Calculated properties

crystal; space group; case; functional; result
monoclinic GaAlInAs2Sb; Cm, #8; -; r²SCAN; energy of formation -0.3 eV per atom
rhombohedral PtBaF; R-3m, #166; -; GGA-PBEsol; volume 22 Å³ per atom
tetragonal PdCs2H4; P42/mnm, #136; -; B3PW91; calculated band gap 4.6 eV
monoclinic CSi5; P2/m, #10; -; PET-OMAD-S (machine-learned potential); elastic Debye temperature 638.6 K
tetragonal CdSrSi; I-4m2, #119; -; HSE12s; calculated band gap 0.0 eV
thortveitite (Sc2Si2O7); C2/m, #12; +2.4% biaxial strain in the (001) plane; GGA-PBEsol; static permittivity 11
Be4TeS3; Pm; -; HSE06; calculated band gap 2.5 eV
tetragonal MgCdSSe; P-4m2, #115; -; HSE06; calculated band gap 2.7 eV